DFT results

PBEsol on HSE06 geometries gives the Si-Ta pair (Si$_{Zr}$–Ta$_{Zr}$) in baddeleyite (ZrO$_2$) (charge 0, spin 1/2, about C1 symmetry, nucleus: Zr with 7 O at 2.04 to 2.28 Å, 3.47 Å from the atom with the most spin) (remark: hardly checked against measurements for such a metal; this charge is never the stable one; the isotropic part lacks core polarization) an axial ⁹¹Zr hyperfine coupling b (A∥ = a + 2b) of -1.37 MHz.